crystal; space group; case; functional; remark; result
Ba6SiGeO2; I-42m; -; r²SCAN; doubtful: the cell and its end members may not have kept one structure; Ba3GeO–Ba3SiO mixing energy (I4/mcm endmembers as reference) 0.009 meV/atom
W4NbTa; P-3m1; (11-20)-oriented surface, 4.5 Å thick layer; HSE06; -; density of states N(E) averaged over approximately EF ± 0.2 eV 0.720 states/eV per atom